First-principles data

Zr$_{3}$Pb (I$\bar{4}$, no. 82) was studied in r2SCAN, where its mean formation energy of a set of vacancies equals 2.03 eV.
Within LDA, Zr$_{5}$Sn$_{3}$ (P6$_{3}$/mcm, no. 193) is found to have a mean formation energy of a set of vacancies of 2.47 eV.